Simulation summary

Within DD-PBE0 on HSE06 geometries, a Li–Mg defect pair (Li(Zn)–Mg(Zn)) in zinc monoxide (charge 0, spin 1/2, about Cs symmetry, nucleus: Zn with 4 O at 1.93 to 2.02 Å, 2.02 Å from the atom with the most spin) (remark: the isotropic part lacks core polarization) is found to have an isotropic ⁶⁷Zn hyperfine coupling a of -19.6 MHz and an axial ⁶⁷Zn hyperfine coupling b (A∥ = a + 2b) of 2.55 MHz.